Simulation summary

With r²SCAN+rVV10, we obtain for HfCl4 adsorbed on a full inhibitor layer of benzenethiol (bound by PhSH → C6H5S* + ½ H2; 5.4 per nm²) on pristine Cu(111) (1.48 nm² of surface per supercell) (remark: not checked against measurements) a molecular adsorption energy (negative if bound) of -0.34 eV.
Calculations on a surface Hf atom (bonded to 6 O, and to O of the adsorbate; 1.6 Å below the adsorbate-free surface's top heavy atom) beside reacted acetylacetone (enol) (split into C5H7O2 (on Hf) and H (on N)) on aminated monoclinic HfO2(001), with 3.8 bridging NH2 and 3.8 bridging OH per nm² (coverage 0.95 per nm²) with HSE06 ΔSCF on r²SCAN+rVV10 geometries (remark: its lab check passed, but had no case like this; the surface is metastable, as it has a lower form; its calibration, in a metal, may not carry over; other products may be lower; less sure for a transition metal in a compound) yield a core-level Hf 4f7/2 binding energy (from the vacuum level of the adsorbate-free surface, calibrated to one measured line) of 20.86 eV.
With DFT (r2SCAN), we obtain for an O atom (bonded to 1 In, 1 Ga and 2 Zn; 3.76 Å from the defect) at interstitial H (charge +1; as a hydroxyl; nearest metals In at 2.6 Å, In at 2.8 Å, In at 2.9 Å, In at 3.0 Å and Ga at 3.1 Å) in amorphous In-Ga-Zn oxide (In:Ga:Zn = 2:2:1) (remark: such values missed their lab check; a learned potential made the glass) a quadrupole coupling C_Q of ¹⁷O of 2.33 MHz and a field-gradient asymmetry η of 0.83.
Calculations on a vacancy of In in zinc-blende InP in F-43m (charge -1, spin 1, about C2v symmetry, nucleus: In with 4 P at 2.56 Å, 4.8 Å from the atom with the most spin, mean of 6 alike) with hybrid DFT (HSE06) (remark: a lower, rearranged state exists; the ground state is unsure; the isotropic part lacks core polarization) yield a principal ¹¹⁵In hyperfine value (smallest in size) of -6.68 MHz, a principal ¹¹⁵In hyperfine value (middle in size) of -6.80 MHz and a principal ¹¹⁵In hyperfine value (largest in size) of -7.30 MHz.
Calculations on an In atom (bonded to 6 O at 2.07 to 2.45 Å) in amorphous In-Ga-O with In:Ga = 1:1 (defect-free, melt-quenched sample 2) with DFT (r2SCAN) (remark: such values missed their lab check, which had only other elements; a learned potential made the glass) yield a quadrupole coupling C_Q of ¹¹⁵In of -233 MHz and a field-gradient asymmetry η of 0.47.
With DFT (r2SCAN), we obtain for cobalt substituting for aluminum (Co_Al) in magnesium aluminum oxide spinel in Fd-3m (remark: this charge state isn't settled) a distance from the Co atom to its nearest neighbour, O (charge +1) of 1.89 Å, a displacement of the Co atom from the lattice site (charge +1) of 0.00 Å, a distance from the Co atom to its nearest neighbour, O (charge 0) of 1.94 Å, a displacement of the Co atom from the lattice site (charge 0) of 0.00 Å, a distance from the Co atom to its nearest neighbour, O (charge -1) of 2.06 Å and a displacement of the Co atom from the lattice site (charge -1) of 0.00 Å.
With DFT (PBEsol), we obtain for the band of the O-H stretch of OH bonded to Si (one mode per cell) at the reacting site after the step O-H* + MoOCl4 → O-MoOCl3* + HCl on α-cristobalite SiO2(101) with 4.9 single silanols per nm² (1.6 nm² cell) (remark: the product may have lower forms) a mean length of the stretching bonds of 0.973 Å.
Calculations on the reaction SiHCl* → Si* + HCl(g) (elimination from an adsorbed fragment; the group's Cl leaves with one of its own H atoms) bridging neighbouring atoms of two dimers in one row (Si and Si) on H/Si(001)-(2×1), H-covered everywhere but the reaction site (slab model with a 2.36 nm² lateral cell) with transition-state theory on rev-vdW-DF2//r²SCAN+rVV10 (remark: not checked against measurements; the reference surface relaxed to a lower form) yield a log10 of the rate constant of crossing the barrier in s⁻¹ (400 °C) of -2.7, a log10 of the rate constant of crossing the barrier in s⁻¹ (600 °C) of 1.1, a log10 of the rate constant of crossing the barrier in s⁻¹ (800 °C) of 3.5 and a log10 of the rate constant of crossing the barrier in s⁻¹ (1000 °C) of 5.1.
Calculations on the breaking of the silicon-silicon bond in SiH(SiH3)2-SiH3 (a molecular model of silicon) by the NH2O⁻ ion in water (explicit solvation by 3 further H2O, 1 mol dm⁻³ etchant, by an associative mechanism) with PBE0-D3(BJ)/SMD//B3LYP-D4 (remark: this method missed its lab check) yield a Gibbs energy barrier at 25 °C (largest rise from the reactants or any minimum reached first) of 82.2 kJ/mol and a log10 of the Eyring rate per bond in s⁻¹ (25 °C, 1 mol/L of etchant) of -1.6.
Calculations on the reaction HfCl4 → HfCl3* + Cl* at a full inhibitor layer of aniline (bound by aniline + OH* → C6H6N* + H2O; 4.3 per nm²) on amorphous InGaZnO4 surface with an OH density of 6.9 nm⁻² (1.16 nm² of surface per supercell) with r²SCAN+rVV10 (remark: an unconfirmed saddle; one patch of a glass that a learned potential made; the slab has a lower form) yield a Bader charge of the reacting O atom at the transition state of -1.33 e, a Bader charge of the reacting Ga atom at the transition state of 1.87 e, a Bader charge of the reacting Hf atom at the transition state of 2.52 e and a Bader charge of the reacting Cl atom at the transition state of -0.70 e.
Calculations on BH3* + F* → BH2* + HF* on Mo(110) predosed to 10.7 F per nm² (slab area 1.12 × 10⁻¹⁴ cm² per cell) with harmonic transition-state theory on rev-vdW-DF2 (remark: this method missed its lab check on clean surfaces' barriers; the layer rearranges into a higher form than its reference, and a lower one may exist; the layer has a lower arrangement that the search missed) yield a log10 of the forward rate constant in s⁻¹ (200 °C, per site at unit coverages) of -4.1, a log10 of the forward rate constant in s⁻¹ (300 °C, per site at unit coverages) of -1.1 and a log10 of the forward rate constant in s⁻¹ (400 °C, per site at unit coverages) of 1.1.
With r²SCAN-D4//ωB97X-D3(BJ), we obtain for the gas-phase dissociative electron attachment e⁻ + TaCl3I → TaCl2I + Cl⁻ (remark: not checked against measurements; a ground state's spin is unsure) a thermochemical threshold energy at 0 K of 0.96 eV.
Calculations on Mo(CO)6 adsorbed on a full inhibitor layer of trichloro(propyl)silane (bound by Si(nPr)Cl3 + H* → SiC3H7Cl2* + HCl; 2.6 per nm²) on amorphous Si3N4 surface with 4.3 NH2 nm⁻² and 4.3 NH nm⁻² (1.16 nm² of surface per supercell) with transition-state theory on HSE06-D3(BJ)//r²SCAN+rVV10 (remark: not checked against measurements; one patch of a glass that a learned potential made; the slab has a lower form; with estimated vibrations) yield a Arrhenius activation energy of molecular desorption (250 °C) of 0.55 eV, a log10 of the rate constant of molecular desorption in s⁻¹ (150 °C) of 9.9, a log10 of the rate constant of molecular desorption in s⁻¹ (250 °C) of 11.1 and a log10 of the rate constant of molecular desorption in s⁻¹ (350 °C) of 12.0.
With r²SCAN+rVV10, we obtain for a 4-layer stack of BN in Ab Ca Ac Ca stacking (stacking notation starts at the bottom, capitals mark anions) (remark: not checked against measurements) a share of the conduction band minimum on layer 1 from the bottom of 13 %, a share of the conduction band minimum on layer 2 from the bottom of 35 %, a share of the conduction band minimum on layer 3 from the bottom of 39 % and a share of the conduction band minimum on layer 4 from the bottom of 12 %.
Calculations on a short-circuited Mo(110)/Hf0.5Zr0.5O2(001)/Mo(110) capacitor with a polar Pca2_1 film (8 cation planes thick, ordered alloy, bcc Mo strained to fit the film, abrupt single-domain model, polarization counted from cubic fluorite, with 1/6 O added for each outermost cation at its top interface, polarized away from the top interface, planes counted from the interface that the polarization points away from) with r²SCAN+rVV10 (remark: not checked against measurements) yield an out-of-plane polar cation-anion offset in cation plane 2 of 0.28 Å, an out-of-plane polar cation-anion offset in cation plane 3 of 0.29 Å, an out-of-plane polar cation-anion offset in cation plane 4 of 0.30 Å, an out-of-plane polar cation-anion offset in cation plane 5 of 0.30 Å, an out-of-plane polar cation-anion offset in cation plane 6 of 0.30 Å and an out-of-plane polar cation-anion offset in cation plane 7 of 0.30 Å.
With r²SCAN+rVV10, we obtain for Si-doped rocksalt Al0.75Sc0.25N with Si on 6.25% of cation sites and charge-compensating cation vacancies on 2.08% (σ = 0, single SQS configuration, Al32Sc12Si3N48) (remark: not checked against measurements) a lattice constant a of 4.162 Å.
With r²SCAN+rVV10, we obtain for wz-ZnO with a cation-site Be concentration of 25% ((0001) film, -1% epitaxial strain, one Zn36Be12O48 SQS supercell, single-domain state) a clamped-ion piezoelectric constant e33 of -0.67 C/m², an internal-strain part of the piezoelectric constant e33 of 1.58 C/m² and a clamped-ion elastic constant C33 of 367 GPa.
Calculations on the gas-phase dissociative electron attachment e⁻ + AlMeI2 → AlMeI⁻ + I with ωB97M-V//ωB97X-D3(BJ) (remark: not checked against measurements) yield a thermochemical threshold energy at 0 K of 1.66 eV.
With hybrid DFT (HSE06), we obtain for palladium substituting for tungsten (Pd_W) in 2H-tungsten diselenide a zero phonon line (electron capture at charge 0) of 0.77 eV, a relaxation energy (electron capture at charge 0) of 0.07 eV, an emission peak if radiative (electron capture at charge 0) of 0.71 eV and an emission width at 300 K (electron capture at charge 0) of 0.14 eV.
Calculations on the gas-phase reaction Cu(Me-amd) → Cu + Me-amd (Me-amd: N,N'-dimethylacetamidinate) with ωB97M-V//PBE0-D3(BJ) (remark: not checked against measurements) yield a reaction enthalpy at 298 K of 258.9 kJ/mol.
Calculations on bis(cyclopentadienyl)ruthenium adsorbed on a full inhibitor layer of butanethiol (bound by BuSH → C4H9S* + ½ H2; 5.6 per nm²), less one molecule per cell, on pristine (100) surface of TiN (1.78 nm² of surface per supercell) with rev-vdW-DF2//r²SCAN+rVV10 (remark: not checked against measurements; the reference layer relaxed to a lower form) yield a molecular adsorption energy (negative if bound) of -0.47 eV.
Calculations on a surface Ru atom (bonded to 6 Al and 4 Ru, and to N of the adsorbate; 0.1 Å above the adsorbate-free surface's top heavy atom) beside reacted NO (split into N (on Al and Ru) and O (on Al and Ru)) on bare RuAl(110) (coverage 1.00 per nm²) with r²SCAN ΔSCF on r²SCAN+rVV10 geometries (remark: its lab check passed, but had no case like this; other products may be lower) yield a core-level Ru 3d5/2 binding-energy shift (relative to the substrate's own line) of 0.84 eV, an initial-state part of the Ru 3d5/2 shift (relative to the substrate's own line) of 0.88 eV and a final-state (screening) part of the Ru 3d5/2 shift (relative to the substrate's own line) of -0.04 eV.
Calculations on AlH3(N(CH3)3) adsorbed on Al-terminated θ-CuAl2(001) precovered with 2.2 dmap per nm² (1.83 nm² cell, dmap: 1-dimethylamino-2-propoxide) with optB88-vdW//rev-vdW-DF2 (remark: the same calculation in rev-vdW-DF2 missed its lab check on clean surfaces; the surface itself rearranges; the clean surface's cell may differ in width) yield a change in adsorption energy from the clean surface (positive if weaker) of 0.70 eV.
With CCSD(T)//ωB97X-D3(BJ), we obtain for the reaction TeHCl(g) + e⁻ → TeCl⁺(g) + H(g) + 2e⁻ (remark: not checked against measurements) a thermochemical threshold energy at 0 K of 11.42 eV.